{"compound": "Fe₂PtAu₃Ir₂", "space_group": "Pmmm", "system": "(010) in-plane biaxial strain of +1.6%, no out-of-plane cell relaxation", "method": "PBEsol", "⟨dNN⟩ [Å]": 2.749, "minimum first-shell distance around Au [Å]": 2.753, "maximum distance from Au to its first-shell neighbors [Å]": 2.818}
{"compound": "PbCdSe₂", "space_group": "P6₃mc", "system": "-4.5% strain along the [11-20] axis, no transverse cell relaxation", "method": "r²SCAN", "⟨dNN⟩ [Å]": 2.692, "minimum first-shell distance around Cd [Å]": 2.631, "maximum distance from Cd to its first-shell neighbors [Å]": 2.657}
{"compound": "MnFePtPd", "space_group": "Imm2", "system": "in the MnFePtNi lattice", "method": "PBEsol", "⟨dNN⟩ [Å]": 2.561, "mean distance between the palladium site and the 12 closest atoms [Å]": 2.575}
{"compound": "PdAu₅Ag₄", "space_group": "Cmmm", "method": "r²SCAN", "⟨dNN⟩ [Å]": 2.870, "a [Å]": 4.076, "cell parameter along the b axis [Å]": 20.55, "c lattice constant [Å]": 4.082, "mean distance between the silver site and the 12 closest atoms [Å]": 2.884}
{"compound": "SrB₂MnO₆", "space_group": "R-3", "system": "120° spin spiral", "method": "PBEsol", "⟨dNN⟩ [Å]": 1.546}
{"compound": "ZrAgAl", "space_group": "P-62m", "system": "on the lattice of ZrPtAl", "method": "PBEsol", "⟨dNN⟩ [Å]": 2.674, "mean distance between the silver site and the 9 closest atoms [Å]": 2.730}
{"compound": "tin(II) oxide", "space_group": "I4/m", "system": "(100) in-plane biaxial strain of +2.4%, no out-of-plane cell relaxation", "method": "r2SCAN+rVV10", "⟨dNN⟩ [Å]": 2.101, "minimum first-shell distance around O [Å]": 2.100, "maximum distance from O to its first-shell neighbors [Å]": 2.140}
{"compound": "CH₄N₂Se", "space_group": "Pnma", "system": "in the CH₄N₂S lattice", "method": "HSE06+D3", "⟨dNN⟩ [Å]": 1.159, "average Se-site bond length (first coordination sphere) [Å]": 1.863}
{"compound": "ScVIr6", "space_group": "P4/mmm", "system": "+0.75% shear strain between [100] and [001]", "method": "r²SCAN", "⟨dNN⟩ [Å]": 2.677, "minimum first-shell distance around Sc [Å]": 2.747, "maximum distance from Sc to its first-shell neighbors [Å]": 2.797}
{"compound": "In7GaP5Sb3", "space_group": "R3m", "system": "on the lattice of In7GaAs5Sb3", "method": "r²SCAN", "⟨dNN⟩ [Å]": 2.620, "mean distance between the phosphorus site and the 4 closest atoms [Å]": 2.642}
{"compound": "Ti₂MoNi", "space_group": "P4/mmm", "system": "in the Ti₂MoPd lattice", "method": "r²SCAN", "⟨dNN⟩ [Å]": 2.728, "mean distance between the nickel site and the 14 closest atoms [Å]": 2.909}
{"compound": "Co₂ZrSi₂", "space_group": "I4/mmm", "system": "-3% strain along the [100] axis, no transverse cell relaxation", "method": "r²SCAN", "⟨dNN⟩ [Å]": 2.325, "minimum first-shell distance around Co [Å]": 2.196, "maximum distance from Co to its first-shell neighbors [Å]": 2.218}
{"compound": "Hg₃SeTe₂", "space_group": "I-4m2", "system": "strained +2.4% in shear between [100] and [001]", "method": "PBEsol", "⟨dNN⟩ [Å]": 2.748, "minimum first-shell distance around Te [Å]": 2.802, "maximum distance from Te to its first-shell neighbors [Å]": 2.819}
{"compound": "Eu₂PBr", "space_group": "R-3m", "system": "+2% strain along the [11-20] axis, no transverse cell relaxation", "method": "PBEsol", "⟨dNN⟩ [Å]": 2.926, "minimum first-shell distance around Br [Å]": 3.116, "maximum distance from Br to its first-shell neighbors [Å]": 3.153}
{"compound": "BN", "space_group": "F-43m", "system": "+3.6% shear strain between [110] and [001]", "method": "HSE06", "⟨dNN⟩ [Å]": 1.535, "minimum first-shell distance around N [Å]": 1.535, "maximum distance from N to its first-shell neighbors [Å]": 1.583}
{"compound": "CaLa₂IrO₆", "space_group": "R-3", "system": "in the CaLa₂CoO₆ lattice", "method": "PBEsol", "⟨dNN⟩ [Å]": 2.054, "mean distance between the iridium site and the 6 closest atoms [Å]": 1.964}
{"compound": "uranium diantimonide", "space_group": "P4/nmm", "system": "+1.5% strain along the [110] axis, no transverse cell relaxation", "method": "PBEsol", "⟨dNN⟩ [Å]": 3.048, "minimum first-shell distance around U [Å]": 3.069, "maximum distance from U to its first-shell neighbors [Å]": 3.221}
{"compound": "AuCu3-type YTl₃", "system": "in the UTl₃ lattice", "method": "PBEsol", "⟨dNN⟩ [Å]": 3.291, "mean distance between the yttrium site and the 12 closest atoms [Å]": 3.291}
{"compound": "Ti₃N₂O", "space_group": "C2/m", "system": "in the Ti₃C₂O lattice", "method": "r²SCAN", "⟨dNN⟩ [Å]": 2.107, "mean distance between the nitrogen site and the 6 closest atoms [Å]": 2.113}
{"compound": "WTiSeS3", "system": "sheet", "method": "r²SCAN", "⟨dNN⟩ [Å]": 2.427, "out-of-plane distance between the outermost atoms [Å]": 3.237, "a [Å]": 3.265, "cell parameter along the b axis [Å]": 5.748, "mean distance between the titanium site and the 6 closest atoms [Å]": 2.479}
{"compound": "La3Ga5SnO14", "space_group": "P321", "system": "-3% biaxial strain in the (0001) plane, other dimensions held", "method": "HSE06", "⟨dNN⟩ [Å]": 1.902, "minimum first-shell distance around Ga [Å]": 1.792, "maximum distance from Ga to its first-shell neighbors [Å]": 1.847}
{"compound": "Sn₇S₆Se", "space_group": "R-3", "system": "in the Pb₇S₆Se lattice", "method": "r²SCAN", "⟨dNN⟩ [Å]": 2.729, "mean distance between the tin site and the 6 closest atoms [Å]": 3.010}
{"compound": "TiCo2Al", "space_group": "P4/mmm", "system": "on the lattice of MnCo2Al", "method": "r²SCAN", "⟨dNN⟩ [Å]": 2.447, "mean distance between the titanium site and the 8 closest atoms [Å]": 2.454}
{"compound": "Rb₂CaMn₂Te₄", "space_group": "C2/m", "system": "in the Cs₂CaMn₂Te₄ lattice", "method": "r²SCAN", "⟨dNN⟩ [Å]": 3.009, "mean distance between the rubidium site and the 14 closest atoms [Å]": 4.178}